First-principles data

Calculations on C16Cl8N2 (P-1, No. 2) with r²SCAN+rVV10 yield a reciprocal of the direction-averaged inverse hole effective mass of 5.463 m₀.

With r²SCAN+D3(BJ), we obtain for C13H16Ru (P212121) (at 4 GPa) (remark: doubtful: the cell isn't fully relaxed) a reciprocal of the direction-averaged inverse hole effective mass of 6.715 m₀.

With SCAN, we obtain for CaPdO3 (P63/mmc, No. 194) a reciprocal of the direction-averaged inverse hole effective mass of 2.044 m₀.

With WC, we obtain for cubic monocalcium silicate perovskite (Pm-3m, No. 221) (-1.5% isotropic strain within the (001) plane) a reciprocal of the direction-averaged inverse hole effective mass of 0.866 m₀, an E_strained − E_unstrained of 5.494 meV/atom and a direction-averaged in-plane stress σip (positive for tension) of -6.525 GPa.

Calculations on C6H14N8NiO2 (P21/c) with r²SCAN+rVV10 (remark: doubtful) yield a reciprocal of the direction-averaged inverse hole effective mass of 8.097 m₀.

Calculations on C18H12N2O2 (C2, No. 5) with HSE06+D3(BJ) (remark: doubtful) yield a reciprocal of the direction-averaged inverse hole effective mass of 4.436 m₀.

Calculations on AsOF (P21) (-0.5% biaxial strain in the (010) plane) with PBEsol+D3(BJ) yield a reciprocal of the direction-averaged inverse hole effective mass of 1.805 m₀.

Calculations on CuBiO2 (P63/mmc, No. 194) with DFT (PBEsol) yield a reciprocal of the direction-averaged inverse hole effective mass of 1.528 m₀, a Hill-averaged shear modulus GH of 18.59 GPa, a polycrystalline Young's modulus (Hill) of 52.72 GPa, an elastic stiffness constant C11 of 135.4 GPa and an elastic stiffness constant C12 of 70.94 GPa.

Calculations on BaPbTiSe4 (P21/m, No. 11) with LAK (remark: doubtful) yield a reciprocal of the direction-averaged inverse hole effective mass of 1.206 m₀.

Calculations on Ba2Sr4N3H3 (C2/m, No. 12) (under biaxial strain of +1.5% in the (010) plane, other dimensions fixed) with HSE06 hybrid DFT (remark: doubtful) yield a reciprocal of the direction-averaged inverse hole effective mass of 1.842 m₀.

Calculations on AgGaOS (P21/c, No. 14) with r2SCAN meta-GGA yield a reciprocal of the direction-averaged inverse hole effective mass of 1.034 m₀ and a median photon energy hν for optical transitions of 6.211 eV.

Calculations on magnesium gallium oxide (Cmce, No. 64) with HSE06 hybrid DFT (remark: doubtful) yield a reciprocal of the direction-averaged inverse hole effective mass of 1.740 m₀.